Computed values

Crystal, Symmetry, System, Theory, Result
Ru3NiSi4, Pm, -2.4% biaxial strain in the (100) plane, DFT-PBEsol, mean density of states in a window of roughly ±0.2 eV centred on E_F 0.378 states/eV per atom; strain energy 17.49 meV atom⁻¹; half-trace of the in-plane stress tensor (compression negative) -9.133 GPa
orthorhombic Hf3TiGe4, Cmmm, -, DFT-PBEsol, mean density of states in a window of roughly ±0.2 eV centred on E_F 0.277 states/eV per atom
PdIn, Pm-3m, -, DFT-PBE, mean density of states in a window of roughly ±0.2 eV centred on E_F 0.393 states/eV per atom; avg. Fermi velocity v_F 9.509 10⁵ m/s; G_VRH 27.97 GPa; VRH-averaged elastic modulus E 77.47 GPa; C11 130.8 GPa; C12 103.2 GPa
cubic Li2AuGa, F-43m, -, WC, mean density of states in a window of roughly ±0.2 eV centred on E_F 0.296 states/eV per atom; avg. Fermi velocity v_F 10.33 10⁵ m/s